## NbTiSc2Ge2 (P-4m2)
DFT-r2SCAN results
ΔEf: -0.78 eV/atom

## MoGe (Pnma)
rMS-RPBEl results
density of states N(E) averaged over approximately EF ± 0.2 eV: 0.307 states/eV per atom

## Nb2Cu3S8 (P-3m1)
r²SCAN+rVV10 results
max. atomic spin moment ms: 0.337 μB

## Ag2BaSiO3Se (Cmm2), +1% (100) biaxial strain
DFT-HSE06 results
first-shell Ba bond distance (max.): 2.850 Å
εzz (z normal to the (100) plane): -0.816 %